When HfZrVTe6 [P3m1, trigonal] (+4.5% uniaxial deformation along [1-100]) is calculated with PBE+D3(BJ), the average transverse strain is -1.032 %.